DFT results

Formula & System & Method & Remark & Change in specific resistance relative to the clean grain boundary [fΩ m²] & Specific resistance [fΩ m²] & R̄ [%] & Landauer conductance per unit area [×10¹⁵ S/m²] \\
\hline
symmetric Σ5 [001] tilt grain boundary on the (210) plane of CsCl-type NiAl containing Co in place of Al & with 5.45 solute atoms per square nanometre & PBEsol + Landauer transport & the same calculation in r2SCAN missed its lab check on pure metals' clean boundaries; what a magnetic solute adds depends strongly on the functional; may not be converged & 0.418 & 1.20 & 55.1 & 0.4590 \\
Σ27 (115)[1-10] symmetric tilt GB in fcc Cu containing B & interstitial site, solute coverage 1.0 atoms/nm² & PBEsol + Landauer transport & the same calculation in r2SCAN missed its lab check on pure metals' clean boundaries; may depend on the cell's size; may not be converged; the boundary changed form in its last relaxation & 0.063 & 0.185 & 17.3 & 0.9361 \\
bcc-W Σ11[1-10](332) STGB with Si impurities & W-site substitution, solute areal density 4.25 nm⁻² & r²SCAN + Landauer transport & this method missed its lab check on pure metals' clean boundaries; may not be converged & -0.41 & 1.34 & 52.8 & 0.3955 \\
Sn at the Σ5 (310)[001] symmetric tilt grain boundary in fcc Ir & Ir-site substitution, solute areal density 4.28 nm⁻² & PBEsol + Landauer transport & the same calculation in r2SCAN missed its lab check on pure metals' clean boundaries; the solute changed the boundary's structure; may not be converged & 0.032 & 0.816 & 62.6 & 0.7681 \\
Ti_Ru at the Σ7 (321)[-111] STGB in CsCl-type RuAl & with 1.0 solute atoms per square nanometre & LAK + Landauer transport & the same calculation in r2SCAN missed its lab check on pure metals' clean boundaries; may not be converged & -0.040 & 1.14 & 60.9 & 0.5328 \\
Si solute at the fcc Al Σ5 (001) twist boundary & Al-site substitution, solute areal density 2.51 nm⁻² & PBEsol + Landauer transport & the same calculation in r2SCAN missed its lab check on pure metals' clean boundaries; the solute changed the boundary's structure; may not be converged & 0.012 & 0.234 & 26.5 & 1.133 \\
fcc Rh Σ9 (221)[1-10] symmetrical tilt grain boundary containing Ta & Rh-site substitution, solute areal density 2.31 nm⁻² & PBEsol + Landauer transport & the same calculation in r2SCAN missed its lab check on pure metals' clean boundaries; may not be converged & 0.109 & 0.516 & 53.7 & 1.039 \\
L1₂ Al3Sc Σ11 (113)[1-10] symmetric tilt grain boundary with Mg replacing Sc & with 1.81 solute atoms per square nanometre & PBEsol + Landauer transport & the same calculation in r2SCAN missed its lab check on pure metals' clean boundaries; may not be converged & -0.13 & 1.58 & 47.6 & 0.3014 \\
Mn on the Ni site at the (101) twin boundary in MnP-type NiSi & with 1.98 solute atoms per square nanometre & LDA + Landauer transport & the same calculation in r2SCAN missed its lab check on pure metals' clean boundaries; a lower structure may exist; the solute hardly binds there; the solute's site lies off the boundary plane; the functionals differ widely on the added resistance; what a magnetic solute adds depends strongly on the functional; may not be converged & 0.28 & 1.86 & 54.2 & 0.2909 \\
Mn solute at the bcc Mo Σ17(530)[001] STGB & Mo-site substitution, solute areal density 3.46 nm⁻² & r²SCAN + Landauer transport & this method missed its lab check on pure metals' clean boundaries; what a magnetic solute adds depends strongly on the functional; the functionals differ on the solute's moment; may not be converged & -0.064 & 0.796 & 48.8 & 0.6134 \\